Calculated properties

- hydrogen interstitial defect in amorphous In-Ga-Zn oxide of metal composition In:Ga:Zn = 10:1:1, 177-atom supercell, sample 1: r²SCAN (remark: a learned potential made the glass; not checked against measurements) ⟨E⟩ over all O sites minus E of the most stable configuration found, charge state +1 1.15 eV, spread (standard deviation) of the site energies over all O sites, charge state +1 0.39 eV
- O vacancy in amorphous Ga–Zn–O with a cation ratio Ga:Zn of 1:5, 150-atom supercell, sample 4: r²SCAN (remark: a learned potential made the glass; not checked against measurements) mean relative energy of all O-site configurations, each locally relaxed only, vs. the lowest-energy structure found, charge +2 1.50 eV, standard deviation of the energy among all O sites at charge state +2 after local relaxation only 0.60 eV
- hydrogen interstitial defect in amorphous In-Ga-Zn oxide of metal composition In:Ga:Zn = 1:2:1, 171-atom supercell, sample 2: r²SCAN (remark: a learned potential made the glass; not checked against measurements) ⟨E⟩ over all O sites minus E of the most stable configuration found, charge state +1 0.99 eV, spread (standard deviation) of the site energies over all O sites, charge state +1 0.38 eV
- H interstitial in an amorphous In-Ga mixed oxide (In:Ga = 2:1 by moles of metal), 180-atom supercell, sample 4: r²SCAN (remark: a learned potential made the glass; not checked against measurements) ⟨E⟩ over all O sites minus E of the most stable configuration found, charge state +1 0.88 eV, spread (standard deviation) of the site energies over all O sites, charge state +1 0.43 eV
- oxygen vacancy in amorphous In–Ga–Zn–O (In:Ga:Zn = 3:2:1), 174-atom supercell, sample 8: r²SCAN (remark: a learned potential made the glass; not checked against measurements) mean relative energy of all O-site configurations, each locally relaxed only, vs. the lowest-energy structure found, charge +2 1.34 eV, standard deviation of the energy among all O sites at charge state +2 after local relaxation only 0.65 eV
- oxygen vacancy in low-density amorphous InGaZnO$_4$ (5.53 g/cm³), 168-atom supercell, sample 2: r²SCAN (remark: a learned potential made the glass; not checked against measurements) mean relative energy of all O-site configurations, each locally relaxed only, vs. the lowest-energy structure found, charge +2 1.63 eV, standard deviation of the energy among all O sites at charge state +2 after local relaxation only 0.68 eV
- an O vacancy in amorphous Ga-Zn oxide (Ga:Zn = 5:1), 174-atom sample no. 3: r²SCAN (remark: a learned potential made the glass; not checked against measurements) mean relative energy of all O-site configurations, each locally relaxed only, vs. the lowest-energy structure found, charge +2 2.27 eV, standard deviation of the energy among all O sites at charge state +2 after local relaxation only 0.88 eV